DFT results

1. perovskite SrTiO₃ with 3 Sr replaced by Ba in a supercell of 4 formula units, lowest arrangement found, (111) film at 0% biaxial strain, space group Pm, pseudocubic axes a ≤ b ≤ c, single domain at 0 K and fixed strain: r2SCAN+rVV10 with PBEsol's Born charges and ε∞ (remark: this method missed its lab check; for one orientation of the dopants; seems to include a switch that may be irreversible; the cell is polar, so this may be a frozen ferroelectric's response; omits the quantum motion that keeps real SrTiO3 non-polar) effective dielectric constant perpendicular to the film plane over a ±1 MV/cm field range 181, induced OOP polarization at 1 MV/cm (dielectrically stiffer sense) 7.01 μC/cm2, out-of-plane W_st at 1 MV/cm (stiffer field polarity) 3.50 J/cm³
2. perovskite BaTiO₃ with 1 Ba replaced by Mg in a supercell of 8 formula units, stress-free, space group P4mm, pseudocubic axes a ≤ b ≤ c, single domain at 0 K and fixed strain: PBEsol (remark: the same calculation in r2SCAN+rVV10 missed its lab check; the cell is polar, so this may be a frozen ferroelectric's response) effective k value along b over ±1 MV/cm 122, P(1 MV/cm) − P(0) along b 10.75 μC/cm2, stored energy density at 1 MV/cm along the b axis 4.58 J/cm³
3. perovskite NdLuO3, stress-free, space group Pnma, pseudocubic axes a ≤ b ≤ c, single domain at 0 K and fixed strain: LDA (remark: not checked against measurements) large-signal permittivity along c over ±1 MV/cm 26.7, ΔP_c at 1 MV/cm 2.28 μC/cm2, volumetric capacitive energy density at 1 MV cm⁻¹ along c 1.13 J/cm³
4. rutile TiO₂/SiO₂ (001) superlattice, 2 and 2 cation planes in turn, stress-free, space group P-421m, the ideal rutile cell's axes a ≤ b, single domain at 0 K and fixed strain: r2SCAN+rVV10 with PBEsol's Born charges and ε∞ (remark: this method missed its lab check; functionals disagree on whether it's polar; undoped rutile TiO2 comes out much too soft) mean out-of-plane relative permittivity over a field sweep of ±1 MV cm⁻¹ 26.0, induced dipole moment per unit volume perpendicular to the layers at 1 MV/cm 2.22 μC/cm2, energy-storage density W at E = 1 MV/cm (E ⊥ layers) 1.11 J/cm³
5. perovskite SrTiO3 with 1 Ti vacancy and 2 O vacancies in 4 formula units, lowest arrangement found, stress-free, space group Cm, pseudocubic axes a ≤ b ≤ c, single domain at 0 K and fixed strain: LDA (remark: the same calculation in r2SCAN+rVV10 missed its lab check; functionals disagree on whether it's polar; the cell is polar, so this may be a frozen ferroelectric's response; omits the quantum motion that keeps real SrTiO3 non-polar) large-signal permittivity along c over ±1 MV/cm 78.9, ΔP_c at 1 MV/cm 6.90 μC/cm2, volumetric capacitive energy density at 1 MV cm⁻¹ along c 2.82 J/cm³
6. anatase (TiO₂)_8 containing 1 substitutional Si at Ti positions, (001) film at +2% biaxial strain, space group P-42m, the ideal anatase cell's axes a ≤ b, single domain at 0 K and fixed strain: PBEsol (remark: the same calculation in r2SCAN+rVV10 missed its lab check) effective dielectric constant perpendicular to the film plane over a ±1 MV/cm field range 24.3, change in out-of-plane polarization from 0 to 1 MV/cm 2.06 μC/cm2, dielectric energy storage density under a field of 1 MV/cm perpendicular to the film 1.03 J/cm³
7. defective SrHfO₃ in the perovskite structure with 1 O vacancy and 1 Hf-site Sr per 8 f.u., lowest arrangement found, stress-free, space group P1, pseudocubic axes a ≤ b ≤ c, single domain at 0 K and fixed strain: LDA (remark: not checked against measurements) effective k value along b over ±1 MV/cm 28.2, induced polarization ΔP_b at 1 MV/cm (E ∥ b, polarity with the weaker response) 2.39 μC/cm2, b-axis energy storage density (ESD) at 1 MV/cm in the stiffer sense 1.19 J/cm³, induced polarisation along the b axis at 1 MV/cm (softer polarity) 2.43 μC/cm2, ESD at 1 MV/cm along b (softer bias polarity) 1.22 J/cm³
8. rutile-type TiO₂ with 1 In and 1 V substituted on the Ti sublattice per 8-formula-unit cell, lowest arrangement found, stress-free, space group P1, the ideal rutile cell's axes a ≤ b, single domain at 0 K and fixed strain: PBEsol (remark: the same calculation in r2SCAN+rVV10 missed its lab check; the cell is polar, so this may be a frozen ferroelectric's response; undoped rutile TiO2 comes out much too soft) large-signal permittivity along c over ±1 MV/cm 70.7, electric polarisation induced by a 1 MV/cm field in the less polarisable sense of the c axis 6.14 μC/cm2, stored energy per unit volume at 1 MV/cm applied along c in the stiffer sense 3.03 J/cm³, electric polarisation induced by a 1 MV/cm field in the more polarisable sense of the c axis 6.21 μC/cm2, energy stored per unit volume at 1 MV/cm with the field along c in the more easily polarised sense 3.07 J/cm³
9. perovskite SrTiO3, (001) film at -1% biaxial strain, space group I4cm, pseudocubic axes a ≤ b, single domain at 0 K and fixed strain: PBEsol (remark: the same calculation in r2SCAN+rVV10 missed its lab check; functionals disagree on how polar it is; seems to include a switch that may be irreversible; the cell is polar, so this may be a frozen ferroelectric's response; omits the quantum motion that keeps real SrTiO3 non-polar) effective dielectric constant perpendicular to the film plane over a ±1 MV/cm field range 281, induced OOP polarization at 1 MV/cm (dielectrically stiffer sense) 6.39 μC/cm2, out-of-plane W_st at 1 MV/cm (stiffer field polarity) 2.89 J/cm³
10. BaTiO₃ with the perovskite structure, (001) film clamped to the lattice of SrRuO3, space group P4mm, pseudocubic axes a ≤ b, single domain at 0 K and fixed strain: PBEsol (remark: the same calculation in r2SCAN+rVV10 missed its lab check; the cell is polar, so this may be a frozen ferroelectric's response) effective dielectric constant perpendicular to the film plane over a ±1 MV/cm field range 22.4, induced OOP polarization at 1 MV/cm (dielectrically stiffer sense) 1.88 μC/cm2, out-of-plane W_st at 1 MV/cm (stiffer field polarity) 0.93 J/cm³
11. cell of 16 MgO formula units in the NaCl structure with 2 Ba substituting for Mg, one quasi-random cell, stress-free, space group Fmm2, pseudocubic axes a ≤ b ≤ c, single domain at 0 K and fixed strain: LDA (remark: not checked against measurements; the rock-salt cell is partly reconstructed; r2SCAN+rVV10 misses the rise in permittivity seen in real (Be,Mg)O films) large-signal permittivity along c over ±1 MV/cm 12.6, electric polarisation induced by a 1 MV/cm field in the less polarisable sense of the c axis 1.01 μC/cm2, stored energy per unit volume at 1 MV/cm applied along c in the stiffer sense 0.51 J/cm³, electric polarisation induced by a 1 MV/cm field in the more polarisable sense of the c axis 1.04 μC/cm2, energy stored per unit volume at 1 MV/cm with the field along c in the more easily polarised sense 0.52 J/cm³
12. Ruddlesden-Popper Sr₂TiO₄ supercell (4 f.u.) in which Zr replaces 1 of the Ti atoms, stress-free, space group P4/m, the ideal Ruddlesden-Popper cell's axes a ≤ b, single domain at 0 K and fixed strain: r2SCAN+rVV10 with PBEsol's Born charges and ε∞ (remark: this method missed its lab check) effective k value along b over ±1 MV/cm 73.8, P(1 MV/cm) − P(0) along b 6.45 μC/cm2, stored energy density at 1 MV/cm along the b axis 2.98 J/cm³
13. rutile modification of TiO₂, (001) film strained 50% of the way to the lattice of RuO2, space group P42/mnm, the ideal rutile cell's axes a ≤ b, single domain at 0 K and fixed strain: LDA (remark: the same calculation in r2SCAN+rVV10 missed its lab check; undoped rutile TiO2 comes out much too soft) effective dielectric constant perpendicular to the film plane over a ±1 MV/cm field range 218, change in out-of-plane polarization from 0 to 1 MV/cm 19.24 μC/cm2, dielectric energy storage density under a field of 1 MV/cm perpendicular to the film 9.05 J/cm³
14. PbZrO₃ with the perovskite structure, stress-free, space group R3c, pseudocubic axes a ≤ b ≤ c, single domain at 0 K and fixed strain: PBEsol (remark: not checked against measurements; the cell is polar, so this may be a frozen ferroelectric's response) large-signal permittivity along c over ±1 MV/cm 75.0, electric polarisation induced by a 1 MV/cm field in the less polarisable sense of the c axis 5.43 μC/cm2, stored energy per unit volume at 1 MV/cm applied along c in the stiffer sense 2.63 J/cm³, electric polarisation induced by a 1 MV/cm field in the more polarisable sense of the c axis 7.67 μC/cm2, energy stored per unit volume at 1 MV/cm with the field along c in the more easily polarised sense 4.14 J/cm³
15. rutile-structured TiO₂ with Ti-site Si substitution (1 in 8 f.u.), (110) film clamped to the lattice of IrO2, space group Cm, the ideal rutile cell's axes a ≤ b, single domain at 0 K and fixed strain: LDA (remark: the same calculation in r2SCAN+rVV10 missed its lab check; for one orientation of the dopants; the cell is polar, so this may be a frozen ferroelectric's response; undoped rutile TiO2 comes out much too soft) effective dielectric constant perpendicular to the film plane over a ±1 MV/cm field range 61.7, induced OOP polarization at 1 MV/cm (dielectrically stiffer sense) 5.28 μC/cm2, out-of-plane W_st at 1 MV/cm (stiffer field polarity) 2.63 J/cm³
16. Ruddlesden-Popper Sr₂TiO₄ supercell (4 f.u.) in which Ba replaces 1 of the Sr atoms, stress-free, space group P4mm, the ideal Ruddlesden-Popper cell's axes a ≤ b, single domain at 0 K and fixed strain: r2SCAN+rVV10 with PBEsol's Born charges and ε∞ (remark: this method missed its lab check) effective k value along b over ±1 MV/cm 79.1, P(1 MV/cm) − P(0) along b 6.92 μC/cm2, stored energy density at 1 MV/cm along the b axis 3.30 J/cm³
17. perovskite BaTiO₃ with 7 Ti replaced by Sn in a supercell of 8 formula units, one quasi-random cell, stress-free, space group Pm-3m, pseudocubic axes a ≤ b ≤ c, single domain at 0 K and fixed strain: PBEsol (remark: not checked against measurements; its symmetry isn't settled) large-signal permittivity along c over ±1 MV/cm 28.3, ΔP_c at 1 MV/cm 2.42 μC/cm2, volumetric capacitive energy density at 1 MV cm⁻¹ along c 1.21 J/cm³
18. (Al, F) co-doped anatase TiO₂ (2 Al_Ti + 2 F_O in 8 f.u.), lowest arrangement found, stress-free, space group P2221, the ideal anatase cell's axes a ≤ b, single domain at 0 K and fixed strain: LDA (remark: the same calculation in r2SCAN+rVV10 missed its lab check) effective k value along b over ±1 MV/cm 34.8, P(1 MV/cm) − P(0) along b 2.99 μC/cm2, stored energy density at 1 MV/cm along the b axis 1.50 J/cm³
19. perovskite SrTiO₃ with 1 Sr replaced by Mg in a supercell of 8 formula units, stress-free, space group Amm2, pseudocubic axes a ≤ b ≤ c, single domain at 0 K and fixed strain: PBEsol (remark: the same calculation in r2SCAN+rVV10 missed its lab check; the cell is polar, so this may be a frozen ferroelectric's response; omits the quantum motion that keeps real SrTiO3 non-polar) large-signal permittivity along a over ±1 MV/cm 132, field-induced polarization along a at 1 MV/cm 11.56 μC/cm2, energy storage density at 1 MV/cm along the a axis 4.88 J/cm³
20. defective BaTiO₃ in the perovskite structure with 1 Ba vacancy and 2 Ti-site Nb per 8 f.u., lowest arrangement found, stress-free, space group Cm, pseudocubic axes a ≤ b ≤ c, single domain at 0 K and fixed strain: LDA (remark: the same calculation in r2SCAN+rVV10 missed its lab check; the cell is polar, so this may be a frozen ferroelectric's response) large-signal permittivity along c over ±1 MV/cm 78.9, electric polarisation induced by a 1 MV/cm field in the less polarisable sense of the c axis 5.91 μC/cm2, stored energy per unit volume at 1 MV/cm applied along c in the stiffer sense 2.75 J/cm³, electric polarisation induced by a 1 MV/cm field in the more polarisable sense of the c axis 7.88 μC/cm2, energy stored per unit volume at 1 MV/cm with the field along c in the more easily polarised sense 3.93 J/cm³
21. cell of 16 MgO formula units in the NaCl structure with 1 Ba substituting for Mg, stress-free, space group Im-3m, pseudocubic axes a ≤ b ≤ c, single domain at 0 K and fixed strain: r2SCAN+rVV10 with PBEsol's Born charges and ε∞ (remark: not checked against measurements; r2SCAN+rVV10 misses the rise in permittivity seen in real (Be,Mg)O films) large-signal permittivity along c over ±1 MV/cm 21.0, ΔP_c at 1 MV/cm 1.77 μC/cm2, volumetric capacitive energy density at 1 MV cm⁻¹ along c 0.88 J/cm³
22. rutile-structured TiO₂ with Ti-site Zr substitution (1 in 8 f.u.), stress-free, space group C2/m, the ideal rutile cell's axes a ≤ b, single domain at 0 K and fixed strain: PBEsol (remark: the same calculation in r2SCAN+rVV10 missed its lab check; undoped rutile TiO2 comes out much too soft) large-signal permittivity along c over ±1 MV/cm 250, ΔP_c at 1 MV/cm 22.08 μC/cm2, volumetric capacitive energy density at 1 MV cm⁻¹ along c 9.94 J/cm³
23. perovskite SrTiO₃ with 3 Sr replaced by Ba in a supercell of 4 formula units, lowest arrangement found, (001) film clamped to the lattice of LaNiO3, space group P4mm, pseudocubic axes a ≤ b, single domain at 0 K and fixed strain: PBEsol (remark: the same calculation in r2SCAN+rVV10 missed its lab check; for one orientation of the dopants; the cell is polar, so this may be a frozen ferroelectric's response; omits the quantum motion that keeps real SrTiO3 non-polar) effective dielectric constant perpendicular to the film plane over a ±1 MV/cm field range 18.3, induced OOP polarization at 1 MV/cm (dielectrically stiffer sense) 1.51 μC/cm2, out-of-plane W_st at 1 MV/cm (stiffer field polarity) 0.74 J/cm³
24. rutile TiO2 with 2 Sc for Ti and 1 O vacancy in 8 formula units, lowest arrangement found, (110) film at 0% biaxial strain, space group Imm2, the ideal rutile cell's axes a ≤ b, single domain at 0 K and fixed strain: LDA (remark: the same calculation in r2SCAN+rVV10 missed its lab check; for one orientation of the dopants; undoped rutile TiO2 comes out much too soft) effective dielectric constant perpendicular to the film plane over a ±1 MV/cm field range 20.9, induced OOP polarization at 1 MV/cm (dielectrically stiffer sense) 1.71 μC/cm2, out-of-plane W_st at 1 MV/cm (stiffer field polarity) 0.84 J/cm³
25. SrSnO₃ with the perovskite structure, (110) film at +2% biaxial strain, space group Pnma, pseudocubic axes a ≤ b, single domain at 0 K and fixed strain: r2SCAN+rVV10 with PBEsol's Born charges and ε∞ (remark: not checked against measurements) effective dielectric constant perpendicular to the film plane over a ±1 MV/cm field range 15.6, change in out-of-plane polarization from 0 to 1 MV/cm 1.30 μC/cm2, dielectric energy storage density under a field of 1 MV/cm perpendicular to the film 0.66 J/cm³
26. NaTaO₃ with the perovskite structure, (001) film at -3% biaxial strain, space group Pna21, pseudocubic axes a ≤ b, single domain at 0 K and fixed strain: PBEsol (remark: the same calculation in r2SCAN+rVV10 missed its lab check; seems to include a switch that may be irreversible; the cell is polar, so this may be a frozen ferroelectric's response; the soft mode is very sensitive to the pseudopotentials) effective dielectric constant perpendicular to the film plane over a ±1 MV/cm field range 280, induced OOP polarization at 1 MV/cm (dielectrically stiffer sense) 5.99 μC/cm2, out-of-plane W_st at 1 MV/cm (stiffer field polarity) 2.73 J/cm³
27. superlattice of alternating (110) layers of rock-salt MgO and BeO, 3 and 1 cation planes in turn, stress-free, space group Pm, pseudocubic axes a ≤ b, single domain at 0 K and fixed strain: LDA (remark: not checked against measurements; r2SCAN+rVV10 misses the rise in permittivity seen in real (Be,Mg)O films) mean out-of-plane relative permittivity over a field sweep of ±1 MV cm⁻¹ 8.05, induced dipole moment per unit volume perpendicular to the layers at 1 MV/cm 0.62 μC/cm2, energy-storage density W at E = 1 MV/cm (E ⊥ layers) 0.31 J/cm³
28. (Ca, F) co-doped rutile TiO₂ with 1 Ca replacing Ti and 2 F replacing O in 16 formula units, lowest arrangement found, stress-free, space group P1, the ideal rutile cell's axes a ≤ b, single domain at 0 K and fixed strain: LDA (remark: the same calculation in r2SCAN+rVV10 missed its lab check; the rutile cell can't hold a distortion that may lower it; the cell is polar, so this may be a frozen ferroelectric's response; undoped rutile TiO2 comes out much too soft) large-signal permittivity along c over ±1 MV/cm 235, electric polarisation induced by a 1 MV/cm field in the less polarisable sense of the c axis 20.19 μC/cm2, stored energy per unit volume at 1 MV/cm applied along c in the stiffer sense 8.25 J/cm³, electric polarisation induced by a 1 MV/cm field in the more polarisable sense of the c axis 21.25 μC/cm2, energy stored per unit volume at 1 MV/cm with the field along c in the more easily polarised sense 8.64 J/cm³
29. perovskite SrTiO3 with 4 Ca for Sr in 8 formula units, one quasi-random cell, (001) film at +3% biaxial strain, space group Pm, pseudocubic axes a ≤ b, single domain at 0 K and fixed strain: LDA (remark: the same calculation in r2SCAN+rVV10 missed its lab check; the perovskite cell's tilts and polarity may come from its cation order; for one orientation of the dopants; the cell is polar, so this may be a frozen ferroelectric's response; omits the quantum motion that keeps real SrTiO3 non-polar) effective dielectric constant perpendicular to the film plane over a ±1 MV/cm field range 45.8, change in out-of-plane polarization from 0 to 1 MV/cm 3.97 μC/cm2, dielectric energy storage density under a field of 1 MV/cm perpendicular to the film 1.98 J/cm³
30. perovskite YScO3, stress-free, space group Pnma, pseudocubic axes a ≤ b ≤ c, single domain at 0 K and fixed strain: r2SCAN+rVV10 with PBEsol's Born charges and ε∞ (remark: not checked against measurements) large-signal permittivity along c over ±1 MV/cm 32.9, ΔP_c at 1 MV/cm 2.82 μC/cm2, volumetric capacitive energy density at 1 MV cm⁻¹ along c 1.44 J/cm³
31. rutile modification of TiO₂, (111) film at +3% biaxial strain, space group Cc, the ideal rutile cell's axes a ≤ b, single domain at 0 K and fixed strain: LDA (remark: the same calculation in r2SCAN+rVV10 missed its lab check; functionals disagree on how polar it is; the cell is polar, so this may be a frozen ferroelectric's response; undoped rutile TiO2 comes out much too soft) effective dielectric constant perpendicular to the film plane over a ±1 MV/cm field range 221, induced OOP polarization at 1 MV/cm (dielectrically stiffer sense) 18.49 μC/cm2, out-of-plane W_st at 1 MV/cm (stiffer field polarity) 8.93 J/cm³
32. a (001) superlattice of perovskite SrTiO3 and CaTiO3, 1 and 1 cation planes in turn, stress-free, space group Pmc21, pseudocubic axes a ≤ b, single domain at 0 K and fixed strain: LDA (remark: the same calculation in r2SCAN+rVV10 missed its lab check; the cell is polar, so this may be a frozen ferroelectric's response; omits the quantum motion that keeps real SrTiO3 non-polar) mean out-of-plane relative permittivity over a field sweep of ±1 MV cm⁻¹ 158, induced dipole moment per unit volume perpendicular to the layers at 1 MV/cm 13.93 μC/cm2, energy-storage density W at E = 1 MV/cm (E ⊥ layers) 5.97 J/cm³